Computed values

crystal & space group & case & theory & result \\
\hline
RuBiO₃ & R3c & - & vdW-DF-cx & density of states within about 0.2 eV of the Fermi energy 0.676 states/eV per atom \\
HfWS₂Se₂ & P3m1 & lattice fixed to that of WMoS₂Se₂ & DFT-LDA & density of states within about 0.2 eV of the Fermi energy 0.288 states/eV per atom \\
TaSSe & - & sheet, +4% biaxial strain in its plane & GGA-PBEsol & density of states within about 0.2 eV of the Fermi energy 0.847 states/eV per atom; strain energy 44.00 meV per atom; mean in-plane 2D stress (positive = tensile) 5.164 N/m \\
NbWMo & P3m1 & at 4 GPa & GGA-PBEsol & density of states within about 0.2 eV of the Fermi energy 0.481 states/eV per atom; average vF 8.106 10⁵ m/s \\
Bi2RuAlO6 & P4/mmm & - & vdW-DF-cx & density of states within about 0.2 eV of the Fermi energy 0.386 states/eV per atom \\
Sn₂CuAg₅ & Pmm2 & - & PW91 & density of states within about 0.2 eV of the Fermi energy 0.290 states/eV per atom \\
CsCl-type ZnAu & - & (001) biaxial strain, ε = -1.2% & PBEsol+SOC & density of states within about 0.2 eV of the Fermi energy 0.236 states/eV per atom; average vF 14.88 10⁵ m/s \\
CoRhFe₂ & Cmmm & - & GGA-PBEsol & density of states within about 0.2 eV of the Fermi energy 0.950 states/eV per atom; degree of spin polarisation around EF -61.60 %; maximum spin magnetic moment on a single atom 2.894 Bohr magnetons \\